Y5GeSn3 in No. 64, randomly substituted solid solution by DFT (r2SCAN) (remark: The cell didn't keep the structure that is given, since it was strained by 4%, so its values are those of a distorted form) => avg. interatomic distance for bonded Y–Ge pairs 3.10 angstrom, avg. interatomic distance for bonded Y–Sn pairs 3.19 angstrom, avg. interatomic distance for bonded Ge–Sn pairs 3.10 angstrom, bond length ⟨Sn–Sn⟩ 3.00 angstrom
Pt0.375Zn0.625O in No. 186, randomly substituted solid solution by DFT (r2SCAN) (remark: The cell didn't keep the structure that is given, since its atoms moved up to 1.5 Å from their sites, the atoms of one kind of site moved 0.52 Å together and it was strained by 6%, so its values are those of a distorted form) => avg. interatomic distance for bonded Zn–O pairs 2.06 angstrom, avg. interatomic distance for bonded Pt–O pairs 2.25 angstrom